{"formula": "pristine GaN(101̄0)", "case": "Ga atom (in CH3Ga; bonded to C, and to 2 N and Ga of the surface) of reacted GaMe3 (split into CH3Ga (on Ga and N) and 2 × CH3 (on Ga)), coverage 1.01 per nm²", "xc": "r2SCAN ΔSCF on r2SCAN+rVV10 geometries", "remark": "not checked against measurements; other products may be lower", "core-level Ga 2p3/2 binding-energy shift (relative to Ga bonded to 3 C in gaseous GaMe3) [eV]": -0.04, "initial-state part of the Ga 2p3/2 shift (relative to Ga bonded to 3 C in gaseous GaMe3) [eV]": 1.67, "final-state (screening) part of the Ga 2p3/2 shift (relative to Ga bonded to 3 C in gaseous GaMe3) [eV]": -1.71}
{"formula": "bare β-Ga2O3(010)", "case": "surface Ga atom (bonded to 3 O, and to F of the adsorbate; 0.1 Å below the adsorbate-free surface's top heavy atom) beside reacted hexafluorobutadiene (split into F (on Ga) and C4F5 (on Ga and O)), coverage 0.73 per nm²", "xc": "PBEsol ΔSCF on r2SCAN+rVV10 geometries", "remark": "its lab check passed, but had no case like this; the surface is metastable, as it has a lower form; other products may be lower", "core-level Ga 2p3/2 binding-energy shift (relative to the substrate's own line) [eV]": 0.09}